Simulation summary

trigonal zirconium vanadium bromide (ZrVBr6) in P-31m by HISS => magnetic moment per atom 0.00 μB/atom